Relaxed structures from a DFT study of an adlayer of CH3C on Al-terminated D023-ZrAl3(110)

They can include metastable forms and reference structures, such as a clean host or a free molecule. Learned potentials proposed many of the starting structures, and made any amorphous part.

A slab (Al66C28H42Zr18), relaxed in rev-vdW-DF2 with the first 48 atoms held:
154
Lattice="12.1265 0 0 -0.2084 12.1247 0 0 0 25" pbc="T T F"
Al 6.063 0 6
Al 0.993 1.01 6
Al 8.05 2.021 6
Al 2.979 3.031 6
Al 10.036 4.042 6
Al 4.966 5.052 6
Al -0.104 6.062 6
Al 6.952 7.073 6
Al 1.882 8.083 6
Al 8.938 9.094 6
Al 3.869 10.104 6
Al 10.925 11.114 6
Al 3.529 0.505 7.417
Zr 10.662 1.439 7.417
Zr 5.437 2.602 7.417
Al 0.444 3.537 7.417
Al 7.502 4.546 7.417
Zr 2.508 5.481 7.417
Zr 9.41 6.644 7.417
Al 4.416 7.579 7.417
Al 11.474 8.588 7.417
Zr 6.481 9.523 7.417
Zr 1.256 10.685 7.417
Al 8.389 11.62 7.417
Al 6.063 0 8.834
Al 0.993 1.01 8.834
Al 8.05 2.021 8.834
Al 2.979 3.031 8.834
Al 10.036 4.042 8.834
Al 4.966 5.052 8.834
Al -0.104 6.062 8.834
Al 6.952 7.073 8.834
Al 1.882 8.083 8.834
Al 8.938 9.094 8.834
Al 3.869 10.104 8.834
Al 10.925 11.114 8.834
Zr 3.451 0.581 10.25
Al 10.584 1.516 10.25
Al 5.515 2.525 10.25
Zr 0.522 3.46 10.25
Zr 7.423 4.623 10.25
Al 2.43 5.558 10.25
Al 9.488 6.567 10.25
Zr 4.495 7.502 10.25
Zr 11.396 8.665 10.25
Al 6.403 9.599 10.25
Al 1.334 10.608 10.25
Zr 8.467 11.543 10.25
Al 6.1 0.011 11.571
Al 8.062 2.012 11.645
Al 3.852 10.088 11.613
Al 0.962 1.034 11.699
Al 2.989 3.018 11.702
Al 9.965 4.031 11.657
Al 4.934 5.048 11.673
Al -0.1 6.098 11.682
Al 6.954 7.075 11.686
Al 1.891 8.066 11.667
Al 8.934 9.093 11.689
Al 10.981 11.104 11.671
Al 3.718 0.45 12.989
Al 0.219 3.62 12.974
Al 4.296 7.499 13.022
Al 8.393 11.646 13.001
Al 7.548 4.582 13.067
Al 11.513 8.616 13.106
Zr 6.444 9.514 13.201
Zr 10.593 1.367 13.336
Zr 5.487 2.619 13.253
Zr 1.371 10.873 13.489
Zr 2.489 5.255 13.592
Zr 9.196 6.917 13.767
Al 7.984 2.113 14.339
Al 5.302 5.321 14.27
Al 10.685 10.828 14.275
Al 9.997 4.096 14.385
Al 11.99 6.132 14.399
Al 1.796 8.131 14.368
Al 3.988 10.092 14.429
Al 5.857 12.035 14.35
Al 0.947 1.355 14.468
Al 3.065 2.677 14.52
C 2.764 0.672 14.725
C 1.213 3.362 14.659
C 5.043 8.374 14.697
C 7.549 10.978 14.7
C 7.204 5.679 14.774
C 10.35 8.942 14.789
C 11.748 0.136 15.201
C 6.22 1.704 15.158
C 9.697 2.356 15.227
C 4.135 4.136 15.196
Al 8.502 9.314 15.246
C 10.339 5.762 15.345
C 1.589 6.422 15.322
Al 6.763 7.511 15.251
C 2.204 9.85 15.267
H 8.385 0.41 16.125
C 0.771 3.457 16.125
H 6.733 4.012 16.135
C 7.392 4.889 16.089
H 3.541 7.554 16.07
C 4.582 7.891 16.109
H 11.787 7.91 16.099
C 11.11 8.772 16.127
C 7.943 11.466 16.127
C 3.276 0.51 16.153
H 8.415 4.522 16.205
H 3.894 11.892 16.232
H -0.041 4.184 16.282
H 11.738 9.638 16.376
H 0.395 2.5 16.529
H 5.121 7.008 16.539
H 3.698 1.436 16.582
H 8.853 10.997 16.576
C 11.79 0.027 16.729
C 6.197 1.717 16.692
C 4.117 4.259 16.733
C 7.713 8.333 16.677
H 2.489 0.18 16.844
C 9.72 2.34 16.752
H 1.604 3.74 16.784
C 1.542 6.443 16.848
C 2.202 9.786 16.798
C 10.244 5.848 16.869
H 4.691 8.675 16.877
H 7.144 11.272 16.863
H 3.482 5.103 17.029
H 7.195 5.507 16.985
H 10.423 8.604 16.973
H 5.882 0.754 17.13
H 7.176 1.931 17.147
H 5.509 2.469 17.093
H 0.403 11.709 17.069
H 9.644 1.331 17.181
H 10.638 2.779 17.169
H 8.894 2.921 17.2
H 5.103 4.457 17.186
H 9.375 6.45 17.172
H 2.194 8.765 17.199
H 1.314 10.269 17.235
H 10.787 11.515 17.159
H 11.718 0.989 17.254
H 3.709 3.384 17.271
H 1.194 5.501 17.291
H 11.124 6.318 17.332
H 2.527 6.634 17.308
H 0.884 7.225 17.264
H 3.07 10.276 17.269
H 10.14 4.868 17.363
C 7.835 8.221 18.153
H 7.549 7.239 18.577
H 8.828 8.486 18.566
H 7.129 8.951 18.61

A slab (Al66C28H42Zr18), relaxed in rev-vdW-DF2 with the first 48 atoms held:
154
Lattice="12.1265 0 0 -0.2084 12.1247 0 0 0 25" pbc="T T F"
Al 6.063 0 6
Al 0.993 1.01 6
Al 8.05 2.021 6
Al 2.979 3.031 6
Al 10.036 4.042 6
Al 4.966 5.052 6
Al -0.104 6.062 6
Al 6.952 7.073 6
Al 1.882 8.083 6
Al 8.938 9.094 6
Al 3.869 10.104 6
Al 10.925 11.114 6
Al 3.529 0.505 7.417
Zr 10.662 1.439 7.417
Zr 5.437 2.602 7.417
Al 0.444 3.537 7.417
Al 7.502 4.546 7.417
Zr 2.508 5.481 7.417
Zr 9.41 6.644 7.417
Al 4.416 7.579 7.417
Al 11.474 8.588 7.417
Zr 6.481 9.523 7.417
Zr 1.256 10.685 7.417
Al 8.389 11.62 7.417
Al 6.063 0 8.834
Al 0.993 1.01 8.834
Al 8.05 2.021 8.834
Al 2.979 3.031 8.834
Al 10.036 4.042 8.834
Al 4.966 5.052 8.834
Al -0.104 6.062 8.834
Al 6.952 7.073 8.834
Al 1.882 8.083 8.834
Al 8.938 9.094 8.834
Al 3.869 10.104 8.834
Al 10.925 11.114 8.834
Zr 3.451 0.581 10.25
Al 10.584 1.516 10.25
Al 5.515 2.525 10.25
Zr 0.522 3.46 10.25
Zr 7.423 4.623 10.25
Al 2.43 5.558 10.25
Al 9.488 6.567 10.25
Zr 4.495 7.502 10.25
Zr 11.396 8.665 10.25
Al 6.403 9.599 10.25
Al 1.334 10.608 10.25
Zr 8.467 11.543 10.25
Al 8.037 2.029 11.645
Al 9.998 4.029 11.572
Al -0.087 6.078 11.614
Al 6.133 0.009 11.657
Al 0.983 1.023 11.702
Al 3.01 3.007 11.7
Al 4.909 5.062 11.671
Al 6.956 7.072 11.688
Al 1.874 8.1 11.668
Al 8.937 9.09 11.685
Al 3.865 10.068 11.682
Al 10.956 11.118 11.671
Al 3.751 0.42 12.975
Al 0.252 3.591 12.988
Al 7.497 4.518 13
Al 11.595 8.664 13.023
Al 4.377 7.549 13.105
Al 8.342 11.583 13.067
Zr 9.445 6.651 13.202
Zr 10.612 1.42 13.257
Zr 5.505 2.673 13.335
Zr 2.392 5.292 13.492
Zr 1.275 10.908 13.588
Zr 6.694 9.248 13.765
Al 8.113 1.927 14.339
Al 5.206 5.337 14.275
Al 10.589 10.843 14.268
Al 10.032 4.129 14.352
Al 11.9 6.072 14.431
Al 1.969 8.031 14.37
Al 3.9 10.034 14.4
Al 5.892 12.07 14.384
Al 0.911 1.363 14.515
Al 3.027 2.686 14.471
C 2.762 0.679 14.663
C 1.209 3.369 14.722
C 8.341 5.188 14.699
C 10.846 7.79 14.697
C 5.54 7.224 14.788
C 8.687 10.486 14.774
C 6.399 1.685 15.225
C 9.875 2.336 15.16
C 4.347 3.909 15.202
Al 7.388 6.851 15.246
C 11.752 12.035 15.191
C 1.558 6.314 15.271
Al 9.127 8.655 15.252
C 2.175 9.741 15.322
C 5.552 10.404 15.344
H 9.37 0.024 16.139
C 3.202 0.58 16.129
C 0.695 3.523 16.149
H 7.712 3.631 16.124
C 7.946 4.7 16.127
C 4.779 7.393 16.125
H 4.126 8.273 16.108
C 11.308 8.276 16.109
H 0.221 8.613 16.068
C 8.498 11.276 16.088
H 11.995 4.266 16.231
H 7.477 11.649 16.2
H 3.812 11.985 16.284
H 4.128 6.54 16.355
H 3.566 1.539 16.54
H 10.768 9.159 16.538
H 0.272 2.596 16.574
H 7.036 5.168 16.576
C 9.899 2.322 16.694
C 4.306 4.019 16.731
C 8.178 7.83 16.678
C 11.775 11.909 16.728
H 2.37 0.285 16.784
C 6.376 1.701 16.751
H 1.482 3.85 16.843
C 1.556 6.377 16.802
C 2.223 9.717 16.848
H 8.745 4.894 16.864
H 11.199 7.492 16.878
C 5.65 10.315 16.868
H 5.466 7.531 16.978
H 8.688 10.656 16.985
H 0.29 11.069 17.02
H 10.582 1.566 17.094
H 8.918 2.113 17.15
H 10.219 3.283 17.131
H 3.355 4.456 17.07
H 7.202 1.122 17.199
H 5.458 1.262 17.168
H 6.452 2.711 17.179
H 5.097 4.662 17.159
H 2.452 5.908 17.239
H 1.546 7.397 17.204
H 6.509 9.695 17.166
H 10.792 11.705 17.183
H 0.261 0.661 17.266
H 4.385 3.058 17.256
H 0.697 5.871 17.271
H 2.869 8.924 17.261
H 1.236 9.538 17.308
H 4.764 9.862 17.334
H 2.585 10.652 17.292
H 5.776 11.292 17.361
C 8.06 7.938 18.154
H 8.766 7.206 18.607
H 7.068 7.67 18.568
H 8.346 8.918 18.581

A slab (Al66C30H45Zr18), relaxed in rev-vdW-DF2 with the first 48 atoms held:
159
Lattice="12.1265 0 0 -0.2084 12.1247 0 0 0 25" pbc="T T F"
Al 6.063 0 6
Al 0.993 1.01 6
Al 8.05 2.021 6
Al 2.979 3.031 6
Al 10.036 4.042 6
Al 4.966 5.052 6
Al -0.104 6.062 6
Al 6.952 7.073 6
Al 1.882 8.083 6
Al 8.938 9.094 6
Al 3.869 10.104 6
Al 10.925 11.114 6
Al 3.529 0.505 7.417
Zr 10.662 1.439 7.417
Zr 5.437 2.602 7.417
Al 0.444 3.537 7.417
Al 7.502 4.546 7.417
Zr 2.508 5.481 7.417
Zr 9.41 6.644 7.417
Al 4.416 7.579 7.417
Al 11.474 8.588 7.417
Zr 6.481 9.523 7.417
Zr 1.256 10.685 7.417
Al 8.389 11.62 7.417
Al 6.063 0 8.834
Al 0.993 1.01 8.834
Al 8.05 2.021 8.834
Al 2.979 3.031 8.834
Al 10.036 4.042 8.834
Al 4.966 5.052 8.834
Al -0.104 6.062 8.834
Al 6.952 7.073 8.834
Al 1.882 8.083 8.834
Al 8.938 9.094 8.834
Al 3.869 10.104 8.834
Al 10.925 11.114 8.834
Zr 3.451 0.581 10.25
Al 10.584 1.516 10.25
Al 5.515 2.525 10.25
Zr 0.522 3.46 10.25
Zr 7.423 4.623 10.25
Al 2.43 5.558 10.25
Al 9.488 6.567 10.25
Zr 4.495 7.502 10.25
Zr 11.396 8.665 10.25
Al 6.403 9.599 10.25
Al 1.334 10.608 10.25
Zr 8.467 11.543 10.25
Al -0.097 6.078 11.631
Al 3.823 10.034 11.65
Al 0.991 0.957 11.733
Al 8.088 1.901 11.663
Al 2.979 3.048 11.719
Al 10.093 3.971 11.679
Al 4.99 4.983 11.681
Al 6.924 7.137 11.687
Al 1.832 8.095 11.666
Al 10.879 11.169 11.715
Al 5.812 12.111 11.666
Al 8.867 9.033 11.841
Al 7.538 4.137 12.881
Al 8.158 11.429 12.904
Al 3.53 0.249 12.977
Al 0.456 3.732 12.992
Zr 9.316 6.403 13.002
Al 11.382 8.44 12.993
Al 4.567 7.716 13.086
Zr 2.617 5.587 13.24
Zr 0.948 10.594 13.542
Zr 5.251 2.465 13.771
Zr 10.831 1.569 13.895
Al 5.476 5.365 14.264
Al 1.397 1.076 14.441
Al -0.07 6.135 14.392
Al 2.068 8.11 14.353
Zr 6.921 9.178 14.434
Al 3.953 10.075 14.431
Al 10.482 10.971 14.416
Al 2.711 3.207 14.53
Al 5.914 12.012 14.508
Al 8.148 1.781 14.612
C 3.393 1.324 14.66
Al 9.714 4.293 14.672
C 7.581 4.888 14.665
C 8.79 11.996 14.654
C 0.721 2.924 14.785
C 5.643 7.292 14.781
C 11.303 9.266 14.81
Al 9.738 8.107 15.09
C 12.099 0.018 15.204
C 4.244 4.203 15.188
C 1.699 6.382 15.175
Al 7.53 6.767 15.193
C 2.21 9.828 15.298
C 10.363 6.079 15.361
C 6.357 1.651 15.46
C 9.79 2.55 15.527
C 5.535 10.452 15.591
C 3.389 0.856 16.125
C 4.84 7.386 16.091
C 8.685 11.544 16.123
C 0.529 3.413 16.222
C 7.412 4.566 16.186
H 4.141 6.552 16.196
H 4.237 8.301 16.15
C 8.124 8.405 16.151
H 6.783 3.673 16.257
H 0.231 4.469 16.269
C 11.61 8.949 16.28
H 7.71 11.089 16.338
H 3.829 12.109 16.27
H 0.229 8.155 16.405
H 9.403 10.747 16.413
H 2.394 0.548 16.498
C 0.013 0.031 16.742
C 4.25 4.105 16.733
H 8.333 4.376 16.748
C 1.798 6.331 16.704
H 9.064 0.237 16.831
H 3.725 1.646 16.809
H 11.89 2.843 16.751
H 1.442 3.333 16.844
H 6.864 5.351 16.773
C 2.331 9.818 16.826
H 11.949 9.84 16.812
C 10.294 5.998 16.917
H 10.723 8.635 16.887
C 6.394 1.45 16.985
H 5.494 7.392 16.987
C 9.703 2.462 17.062
H 4.97 3.349 17.07
H 2.34 5.448 17.06
H 2.32 7.202 17.131
C 5.472 10.456 17.122
H 0.238 1.031 17.152
H 3.292 3.8 17.189
H 4.528 5.039 17.25
H 0.816 6.301 17.204
H 3.25 9.34 17.192
H 2.357 10.834 17.246
H 0.579 11.497 17.157
H 10.988 11.85 17.224
H 7.162 0.748 17.336
H 10.707 5.053 17.303
H 9.277 6.091 17.33
H 5.448 1.075 17.391
H 8.688 2.285 17.445
H 10.878 6.785 17.422
H 1.523 9.296 17.352
H 10.329 1.653 17.466
H 6.594 2.388 17.534
H 5.359 9.44 17.529
H 4.651 11.052 17.55
H 10.04 3.376 17.579
H 6.39 10.849 17.581
C 8.116 8.632 17.659
H 8.296 9.688 17.934
H 7.154 8.363 18.128
H 8.887 8.047 18.194

A slab (Al66C30H45Zr18), relaxed in rev-vdW-DF2 with the first 48 atoms held:
159
Lattice="12.1265 0 0 -0.2084 12.1247 0 0 0 25" pbc="T T F"
Al 6.063 0 6
Al 0.993 1.01 6
Al 8.05 2.021 6
Al 2.979 3.031 6
Al 10.036 4.042 6
Al 4.966 5.052 6
Al -0.104 6.062 6
Al 6.952 7.073 6
Al 1.882 8.083 6
Al 8.938 9.094 6
Al 3.869 10.104 6
Al 10.925 11.114 6
Al 3.529 0.505 7.417
Zr 10.662 1.439 7.417
Zr 5.437 2.602 7.417
Al 0.444 3.537 7.417
Al 7.502 4.546 7.417
Zr 2.508 5.481 7.417
Zr 9.41 6.644 7.417
Al 4.416 7.579 7.417
Al 11.474 8.588 7.417
Zr 6.481 9.523 7.417
Zr 1.256 10.685 7.417
Al 8.389 11.62 7.417
Al 6.063 0 8.834
Al 0.993 1.01 8.834
Al 8.05 2.021 8.834
Al 2.979 3.031 8.834
Al 10.036 4.042 8.834
Al 4.966 5.052 8.834
Al -0.104 6.062 8.834
Al 6.952 7.073 8.834
Al 1.882 8.083 8.834
Al 8.938 9.094 8.834
Al 3.869 10.104 8.834
Al 10.925 11.114 8.834
Zr 3.451 0.581 10.25
Al 10.584 1.516 10.25
Al 5.515 2.525 10.25
Zr 0.522 3.46 10.25
Zr 7.423 4.623 10.25
Al 2.43 5.558 10.25
Al 9.488 6.567 10.25
Zr 4.495 7.502 10.25
Zr 11.396 8.665 10.25
Al 6.403 9.599 10.25
Al 1.334 10.608 10.25
Zr 8.467 11.543 10.25
Al 6.034 0.017 11.647
Al 8.027 2.031 11.615
Al 9.998 4.027 11.614
Al 12.02 6.082 11.639
Al 0.982 0.953 11.718
Al 2.983 3.003 11.71
Al 4.925 5.076 11.672
Al 6.943 7.116 11.683
Al 1.85 8.082 11.692
Al 8.935 9.08 11.727
Al 3.841 10.13 11.687
Al 10.975 11.1 11.714
Al 0.247 3.656 12.938
Al 7.549 4.446 12.941
Al 4.317 7.643 13.001
Al 8.213 11.738 12.954
Al 3.501 0.493 13.055
Al 11.482 8.6 13.104
Zr 9.36 6.546 13.208
Zr 10.588 1.423 13.286
Zr 5.421 2.725 13.32
Zr 2.538 5.265 13.524
Zr 6.572 9.473 13.695
Zr 0.947 10.94 14.239
Al 8.007 2.046 14.349
Al 5.441 5.499 14.293
Al 5.96 0.081 14.373
Al 0.886 1.584 14.409
Al 9.951 4.093 14.394
Al -0.058 6.136 14.357
Al 1.911 8.129 14.45
Al 10.29 11.034 14.377
Al 3.774 10.172 14.45
Al 3.045 2.74 14.572
C 8.363 10.627 14.641
C 1.229 3.535 14.677
C 7.454 5.316 14.703
C 5.373 7.54 14.685
C 2.591 0.742 14.855
C 11.253 9.437 14.938
C 11.675 0.325 15.037
Al 9.26 8.799 14.996
C 4.27 4.16 15.089
C 9.707 2.387 15.219
C 10.368 5.845 15.19
Al 7.278 7.194 15.184
C 6.307 1.776 15.257
C 1.655 6.402 15.273
C 5.443 10.561 15.321
C 2.218 9.729 15.557
H 8.33 0.233 15.996
C 8.373 11.291 16.037
C 0.67 3.558 16.113
H 6.803 3.825 16.082
C 7.503 4.66 16.087
H 3.906 6.829 16.149
C 4.717 7.561 16.076
C 3.198 0.731 16.267
H -0.03 2.726 16.299
H 0.097 4.463 16.346
H 4.291 8.535 16.314
C 11.474 8.838 16.326
H 4.035 0.023 16.351
H 8.475 4.26 16.389
H 0.234 8.193 16.371
C 8.207 8.175 16.512
H 9.358 11.239 16.549
H 0.625 11.359 16.469
C 11.905 12.106 16.456
H 3.611 1.705 16.594
C 4.287 4.175 16.64
C 9.77 2.176 16.729
C 10.205 5.848 16.701
H 10.63 8.225 16.683
H 7.689 10.8 16.726
C 6.332 1.661 16.786
C 1.693 6.304 16.798
C 5.53 10.427 16.841
H 1.457 3.477 16.882
H 7.196 5.344 16.908
H 5.436 7.345 16.896
H 2.463 0.47 17.044
H 0.379 0.832 17.041
H 10.136 1.179 17.003
H 9.247 6.327 16.98
H 7.009 0.87 17.143
H 5.089 3.562 17.059
H 3.359 3.801 17.112
H 4.432 5.183 17.058
H 2.263 5.434 17.143
H 6.167 9.574 17.122
H 11.588 9.615 17.098
C 2.281 9.716 17.082
H 11.132 11.624 17.08
H 5.355 1.429 17.229
H 8.789 2.283 17.219
H 10.426 2.896 17.247
H 10.224 4.849 17.169
H 10.987 6.422 17.224
H 6.686 2.567 17.303
H 0.7 6.218 17.267
H 2.159 7.184 17.265
H 4.561 10.26 17.327
H 5.941 11.316 17.339
H 2.973 8.976 17.517
H 1.305 9.499 17.54
H 2.587 10.69 17.493
C 8.218 8.429 17.984
H 8.229 9.507 18.239
H 9.145 8.032 18.449
H 7.371 7.977 18.534

A slab (Al66C30H45Zr18), relaxed in rev-vdW-DF2 with the first 48 atoms held:
159
Lattice="12.1265 0 0 -0.2084 12.1247 0 0 0 25" pbc="T T F"
Al 6.063 0 6
Al 0.993 1.01 6
Al 8.05 2.021 6
Al 2.979 3.031 6
Al 10.036 4.042 6
Al 4.966 5.052 6
Al -0.104 6.062 6
Al 6.952 7.073 6
Al 1.882 8.083 6
Al 8.938 9.094 6
Al 3.869 10.104 6
Al 10.925 11.114 6
Al 3.529 0.505 7.417
Zr 10.662 1.439 7.417
Zr 5.437 2.602 7.417
Al 0.444 3.537 7.417
Al 7.502 4.546 7.417
Zr 2.508 5.481 7.417
Zr 9.41 6.644 7.417
Al 4.416 7.579 7.417
Al 11.474 8.588 7.417
Zr 6.481 9.523 7.417
Zr 1.256 10.685 7.417
Al 8.389 11.62 7.417
Al 6.063 0 8.834
Al 0.993 1.01 8.834
Al 8.05 2.021 8.834
Al 2.979 3.031 8.834
Al 10.036 4.042 8.834
Al 4.966 5.052 8.834
Al -0.104 6.062 8.834
Al 6.952 7.073 8.834
Al 1.882 8.083 8.834
Al 8.938 9.094 8.834
Al 3.869 10.104 8.834
Al 10.925 11.114 8.834
Zr 3.451 0.581 10.25
Al 10.584 1.516 10.25
Al 5.515 2.525 10.25
Zr 0.522 3.46 10.25
Zr 7.423 4.623 10.25
Al 2.43 5.558 10.25
Al 9.488 6.567 10.25
Zr 4.495 7.502 10.25
Zr 11.396 8.665 10.25
Al 6.403 9.599 10.25
Al 1.334 10.608 10.25
Zr 8.467 11.543 10.25
Al 5.996 0.012 11.632
Al 9.936 4.019 11.604
Al -0.036 6.11 11.592
Al 0.936 0.959 11.716
Al 7.994 2.029 11.679
Al 2.958 3.012 11.742
Al 4.908 5.071 11.742
Al 1.876 8.097 11.682
Al 3.844 10.125 11.693
Al 6.987 7.119 11.787
Al 10.96 11.108 11.769
Al 8.936 9.102 11.861
Al 8.097 11.514 12.835
Zr 9.576 6.573 12.905
Al 0.04 3.816 12.972
Al 7.475 4.559 13.022
Al 4.362 7.701 13.03
Al 3.452 0.469 13.084
Al 11.585 8.736 13.137
Zr 5.465 2.584 13.255
Zr 10.455 1.425 13.379
Zr 2.449 5.279 13.691
Al 0.852 1.657 14.309
Zr 6.753 9.252 14.283
Zr 0.912 11.024 14.331
Al 11.955 6.337 14.388
Al 5.967 12.089 14.423
Al 7.993 1.965 14.538
Al 5.36 5.327 14.454
Al 1.913 8.173 14.461
Al 3.821 10.19 14.523
Al 10.148 11.111 14.49
Al 3.051 2.761 14.617
C 1.146 3.597 14.622
Al 9.406 4.486 14.727
C 5.447 7.343 14.67
C 8.33 12.046 14.671
C 2.541 0.808 14.88
Al 7.48 6.814 14.902
C 11.658 0.417 15.045
Al 9.622 8.373 14.957
C 11.176 9.588 15.042
C 7.323 4.909 15.064
C 6.106 1.791 15.196
C 10.151 6.322 15.235
C 9.68 2.676 15.288
C 3.954 4.337 15.334
C 1.54 6.462 15.348
C 5.465 10.545 15.526
C 2.22 9.768 15.592
C 7.924 8.525 15.94
C 0.565 3.585 16.045
H 3.901 6.814 16.132
C 4.802 7.437 16.068
H 11.966 2.773 16.177
C 8.409 11.676 16.167
C 3.142 0.733 16.291
H 0.021 4.507 16.299
H 4.491 8.453 16.314
H 3.736 12.115 16.334
H 7.777 10.807 16.36
C 12.123 0.096 16.451
H 6.45 3.587 16.543
C 7.132 4.426 16.504
H -0.02 8.235 16.492
C 11.403 9.075 16.48
H 9.412 11.371 16.538
H 0.633 11.456 16.469
H 3.593 1.676 16.649
C 6.061 1.584 16.723
H 8.319 0.364 16.838
C 9.831 2.36 16.789
H 1.333 3.457 16.826
C 10.024 6.045 16.76
C 3.927 4.307 16.875
C 1.519 6.394 16.874
H 5.487 7.114 16.876
H 5.779 0.572 17.014
H 0.427 0.95 17.002
H 10.32 1.4 16.987
H 8.063 4.107 16.993
H 10.48 8.723 16.994
H 2.407 0.468 17.064
H 10.38 5.042 17.06
H 6.712 5.225 17.146
H 8.986 6.115 17.122
C 2.33 9.655 17.112
C 5.452 10.514 17.062
H 11.162 11.761 17.116
H 7.021 1.778 17.229
H 5.336 2.237 17.227
H 1.747 5.393 17.25
H 11.797 9.832 17.171
H 8.873 2.319 17.339
H 10.42 3.115 17.341
H 3.116 3.701 17.315
H 4.848 3.927 17.328
H 3.811 5.316 17.297
H 0.553 6.666 17.331
H 2.262 7.069 17.327
H 10.609 6.746 17.377
C 7.939 8.556 17.469
H 3.233 9.144 17.476
H 5.481 9.489 17.453
H 4.569 10.983 17.524
H 6.324 11.01 17.514
H 1.49 9.106 17.559
H 2.331 10.647 17.599
H 8.729 7.946 17.936
H 6.99 8.209 17.912
H 8.092 9.58 17.858

A slab (Al66C30H45Zr18), relaxed in rev-vdW-DF2 with the first 48 atoms held:
159
Lattice="12.1265 0 0 -0.2084 12.1247 0 0 0 25" pbc="T T F"
Al 6.063 0 6
Al 0.993 1.01 6
Al 8.05 2.021 6
Al 2.979 3.031 6
Al 10.036 4.042 6
Al 4.966 5.052 6
Al -0.104 6.062 6
Al 6.952 7.073 6
Al 1.882 8.083 6
Al 8.938 9.094 6
Al 3.869 10.104 6
Al 10.925 11.114 6
Al 3.529 0.505 7.417
Zr 10.662 1.439 7.417
Zr 5.437 2.602 7.417
Al 0.444 3.537 7.417
Al 7.502 4.546 7.417
Zr 2.508 5.481 7.417
Zr 9.41 6.644 7.417
Al 4.416 7.579 7.417
Al 11.474 8.588 7.417
Zr 6.481 9.523 7.417
Zr 1.256 10.685 7.417
Al 8.389 11.62 7.417
Al 6.063 0 8.834
Al 0.993 1.01 8.834
Al 8.05 2.021 8.834
Al 2.979 3.031 8.834
Al 10.036 4.042 8.834
Al 4.966 5.052 8.834
Al -0.104 6.062 8.834
Al 6.952 7.073 8.834
Al 1.882 8.083 8.834
Al 8.938 9.094 8.834
Al 3.869 10.104 8.834
Al 10.925 11.114 8.834
Zr 3.451 0.581 10.25
Al 10.584 1.516 10.25
Al 5.515 2.525 10.25
Zr 0.522 3.46 10.25
Zr 7.423 4.623 10.25
Al 2.43 5.558 10.25
Al 9.488 6.567 10.25
Zr 4.495 7.502 10.25
Zr 11.396 8.665 10.25
Al 6.403 9.599 10.25
Al 1.334 10.608 10.25
Zr 8.467 11.543 10.25
Al 9.998 4.003 11.578
Al -0.045 6.085 11.599
Al 5.964 0.099 11.669
Al 0.961 0.952 11.703
Al 8.027 2.044 11.718
Al 3.035 2.993 11.721
Al 4.908 5.095 11.693
Al 6.975 7.141 11.723
Al 1.854 8.076 11.675
Al 3.81 10.185 11.666
Al 8.891 9.08 11.802
Al 10.958 11.071 11.758
Al 0.146 3.693 12.931
Al 8.023 11.512 12.863
Al 7.635 4.578 12.978
Zr 9.552 6.549 12.955
Al 4.393 7.914 12.989
Al 3.522 0.488 13.057
Zr 10.573 1.373 13.238
Al 11.484 8.693 13.153
Zr 2.446 5.277 13.482
Zr 5.583 2.871 13.575
Al 0.827 1.592 14.348
Al 5.1 5.602 14.325
Al -0.104 6.234 14.336
Zr 0.835 10.955 14.294
Al 9.896 4.21 14.438
Al 1.882 8.162 14.399
Al 8.061 1.771 14.515
Al 3.006 2.753 14.474
Al 10.062 11.051 14.489
Al 5.997 0.089 14.593
C 1.146 3.533 14.64
C 5.441 7.574 14.629
Al 3.742 10.261 14.633
Al 7.366 6.8 14.742
C 2.541 0.746 14.806
C 6.862 4.835 14.783
C 8.069 11.571 14.785
Zr 6.733 9.481 14.939
C 11.596 0.341 15.021
Al 9.62 8.173 15.104
C 11.085 9.521 15.051
C 3.98 4.269 15.2
C 10.242 6.067 15.217
C 9.667 2.516 15.271
C 1.606 6.434 15.251
C 6.261 1.883 15.395
C 2.114 9.714 15.589
C 5.237 10.758 15.814
C 0.59 3.57 16.069
C 5 7.674 16.099
C 7.978 8.201 16.143
H 11.97 2.778 16.225
C 7.339 4.699 16.218
H 3.919 7.835 16.194
C 3.048 0.764 16.255
H 4.122 0.973 16.298
H 0.08 4.506 16.33
C 8.247 11.373 16.291
C 12.075 0.02 16.429
H 8.022 3.853 16.362
H 0.011 8.158 16.41
H 0.593 11.39 16.434
C 11.387 8.957 16.459
H 7.892 5.588 16.58
H 9.239 10.987 16.611
C 4.04 4.235 16.728
H 5.284 6.793 16.708
H 5.466 8.516 16.654
H 7.555 10.615 16.733
C 9.799 2.24 16.776
H 1.363 3.419 16.84
C 10.261 5.904 16.764
C 1.747 6.328 16.762
H 2.676 11.938 16.772
H 8.278 0.16 16.872
H 2.547 1.532 16.879
C 6.285 1.858 16.924
H 6.496 4.608 16.918
H 0.373 0.87 16.992
H 10.195 1.242 16.996
H 10.508 8.521 16.999
H 4.938 3.718 17.08
H 10.069 4.87 17.093
H 1.848 5.298 17.109
H 2.635 6.856 17.138
C 2.218 9.554 17.106
H 11.118 11.669 17.085
H 3.206 3.689 17.205
H 4.047 5.231 17.194
H 11.224 6.191 17.212
H 11.753 9.708 17.173
H 8.834 2.3 17.311
H 10.453 2.947 17.316
H 9.503 6.519 17.27
H 0.9 6.752 17.331
C 5.14 10.889 17.34
H 6.807 0.998 17.363
H 5.276 1.818 17.363
H 6.762 2.741 17.369
H 1.567 8.765 17.502
H 3.226 9.305 17.464
C 7.853 8.183 17.671
H 1.927 10.471 17.656
H 4.286 11.477 17.704
H 5.06 9.907 17.84
H 6.03 11.36 17.785
H 7.667 7.175 18.086
H 7.019 8.805 18.052
H 8.756 8.565 18.184
